| compound | symmetry | system | functional | remark | result |
|---|---|---|---|---|---|
| Br-terminated Si(100)-(2×1) (one Br per dimer atom) | - | etch step (*Si)2(*SiBr)SiBr + H2O(g) → (*Si)2(*SiBr)Si(OH) + HBr(g) (H2O replacing Br), 1.18 nm² slab model | r2SCAN+rVV10 | this method missed its lab check on barriers; a higher saddle may lie on the way; the saddle covers only a later part of the step; the saddle may be that of another motion | E_act (adsorbed reactants → TS) 0.81 eV; ΔE‡ measured from the separated reactants 0.50 eV; max(E_later − E_earlier) over all pairs of states on the reaction pathway, desorption included 0.81 eV |
| Si on Ti's site in amorphous TiSi | - | mean over sites | RPBE on r2SCAN geometries | not checked against measurements; a learned potential made the glass; some hops differ from the host atom's; only 2 sites gave a value; sites were chosen for an easy hop of the host's atom | vacancy binding energy, Eb, with a neighbouring Ti vacancy (positive if attractive) -0.25 eV |
| OsSi | Pm-3m | free-standing 0.83 nm thick (110) film, 4 atomic layers | r²SCAN | not checked against measurements | energy ΔE above the bulk crystalline phase (T = 0 K) 0.357 eV per atom; excess energy per unit nominal surface area at 0 K 1.87 J/m^2 |
| fluorinated anatase TiO2(101), with 5.2 terminal F and 5.2 bridging F per nm², after adsorbing 6.9 HF per nm² | - | removal of one surface atom as H2O(g), A = 1.16 nm² per surface cell | rev-vdW-DF2//r2SCAN+rVV10 | not checked against measurements; a rebuilt layer, which a real surface needn't reach; an upper bound | minimum removal energy over the sites sampled, any ligands coming from the surface 1.06 eV |
| SiO2/Si0.5Ge0.5(001) stack with the Si0.5Ge0.5 coherently strained to silicon | - | Si atom (bonded to 1 H at 1.47 Å, 2 O at 1.62 to 1.76 Å and 1 Si at 2.31 Å; bonded to the added H; 0.2 Å into the Si0.5Ge0.5 from the interface) at interstitial H (charge +1; 0.4 Å into the amorphous SiO2 from the interface) in a stack | HSE06 ΔSCF | atoms' shifts narrowly missed their lab check; one small model of the interface; the alloy is an ordered stand-in; includes a wider rearrangement of the stack; the frozen core made Si's shifts 12% too large in test molecules | Si 2p core-level shift (CLS) from the mean binding energy inside the Si0.5Ge0.5 in the absence of the defect 2.76 eV |
| bare monoclinic ZrO2(-111) | - | O atom (bonded to C, and to Zr of the surface) of intact adsorbed EtCOOH, coverage 0.75 per nm² | HSE06 ΔSCF on r2SCAN+rVV10 geometries | not checked against measurements; at best metastable, as a reacted form is lower; a bond of the surface opens | ΔEB(O 1s) relative to gaseous CH3CH2COOH, O bonded to C -1.93 eV |
| TiSi2 | Cmcm | Ag diffusing by the vacancy mechanism, on the Ti site, paired with a V_Ti, axes a < c < b | optB86b-vdW on r2SCAN geometries | not checked against measurements | solute–vacancy binding energy (positive = attractive) 0.31 eV |
| amorphous InGaZnO4 with an amorphous HfO2 overlayer | - | O vacancy with added 2 H (charge +4; 5.3 Å into the amorphous HfO2 from the interface; nearest its centre are O at 2.0 Å, Hf at 2.2 Å and H at 2.3 Å) in a stack | PBEsol on HSE06 geometries | atoms' shifts narrowly missed their lab check; one small model of the interface; includes a wider rearrangement of the stack; the passivant doesn't stay bonded at the defect | defect-induced O 1s core-level binding-energy shift without final-state effects, for an individual atom 2.0 Å from the defect centre 0.77 eV; defect-induced Hf 4f core-level binding-energy shift without final-state effects, for an individual atom 2.2 Å from the defect centre 0.68 eV; defect-induced O 1s core-level binding-energy shift without final-state effects, for an individual atom 2.3 Å from the defect centre 1.35 eV; defect-induced Hf 4f core-level binding-energy shift without final-state effects, for an individual atom 2.3 Å from the defect centre 0.23 eV; defect-induced O 1s core-level binding-energy shift without final-state effects, for an individual atom 2.4 Å from the defect centre 0.68 eV; defect-induced O 1s core-level binding-energy shift without final-state effects, for an individual atom 2.6 Å from the defect centre 1.38 eV |
| amorphous mixed oxide of indium, gallium and zinc in the atomic proportions 3:1:1 | - | O atom (bonded to 1 In and 2 Ga; 2.56 Å from the defect) at interstitial H (charge -1; as a hydroxyl; nearest metals Ga at 2.4 Å, Zn at 2.5 Å, In at 2.6 Å, In at 2.8 Å and In at 2.9 Å) | r²SCAN | such values missed their lab check; a learned potential made the glass; it may ionize in a larger cell; metals trap two of the electrons, and in HSE06 such forms are almost never as stable as charge +1; includes a lasting rearrangement of the glass | ¹⁷O quadrupolar coupling constant C_Q 6.08 MHz; quadrupolar asymmetry 0.38 |
| AlN in the flat-layer P6_3/mmc-type hexagonal structure (planarity imposed), with Ga on 4.17% and Y on 4.17% of cation sites | - | fully relaxed Al44Ga2Y2N48 supercell, one special quasi-random structure | r2SCAN+rVV10 | not checked against measurements | a-axis lattice parameter 3.322 angstrom; c lattice parameter 4.205 angstrom |
| Si–N bond cleavage in the silicon nitride cluster model Si(NHSiH3)(OH)2-NHSiH3 by HF with H3PO4 in aqueous solution | - | associative route in 1 M pre-associated etchant with 3 extra explicit solvent waters | LC-ωPBE-D3(BJ)/SMD//B3LYP-D4 | this method missed its lab check; the change with temperature is unreliable; ωB97M-V's Si-N barriers are far below those from measured etch rates | log10(k_Eyring/s⁻¹) per bond at 80 °C with 1 mol/L pre-associated etchant 5.2; log10(k_Eyring/s⁻¹) per bond at 160 °C with 1 mol/L pre-associated etchant 4.5 |
| hexagonal La2O3 | - | complex formed by a Ge substitutional on La and a vacant La site, q = -1, S = 1/2, approximately C1 symmetry | HSE | this charge is never the stable one | total net spin on germanium atoms 0.00 electrons; total net spin on lanthanum atoms -0.01 electrons; total net spin on oxygen atoms 1.01 electrons |
| reaction Al(CH3)3* → Al(CH3)2* + CH3* on the Al/Ir termination of IrAl(110) precovered by Cl at 7.8 per nm² | - | lateral cell area: 1.02 nm² | optB88-vdW//rev-vdW-DF2 | the same calculation in rev-vdW-DF2 missed its lab check on clean surfaces' barriers; the layer rearranges into a higher form than its reference, and a lower one may exist; the clean surface was searched harder than the layer; only an estimate, as no saddle converged; it binds differently on the clean surface; the clean surface's value is doubtful | change in apparent activation energy relative to the clean surface, both measured from the gas phase 1.10 eV |
| AlGaSb2 | P-4m2 | C substitutional on Ga, ordered alloy | DD-RSH-CAM | spin-orbit coupling matters here, and is left out; this method missed its lab check | (+/0) CTL above the VBM 0.58 eV; (+/0) CTL below the CBM 0.58 eV; (0/−) CTL above the VBM 0.88 eV; (0/−) CTL below the CBM 0.29 eV |
| the aqueous conversion of [Hf(C4H5NO4)(OH)2(H2O)3] (dodecahedral, singlet, ligand bound by 1 amine N and 2 carboxyl O) to [Hf(C4H5NO4)(OH)2(H2O)2] (pentagonal bipyramidal, singlet, ligand bound by 1 amine N and 2 carboxyl O) | - | balanced by liquid water; ligand, in any protonation state: iminodiacetate | r2SCAN-D4/SMD//B3LYP-D4 with no outer waters | not checked against measurements | Gibbs energy change under standard-state conditions at 25 °C -19.7 kJ/mol |
| wurtzite AlN | - | Au substitutional on Al, charge +1, spin 3/2, about C3v symmetry, nucleus: Al with 4 N at 1.88 to 1.89 Å, 3.14 Å from the atom with the most spin, mean of 3 alike | r2SCAN on HSE06 geometries | the isotropic part lacks core polarization | ²⁷Al Fermi contact coupling A_iso -2.72 MHz; ²⁷Al anisotropic hyperfine constant b (A∥ = a + 2b) 0.45 MHz |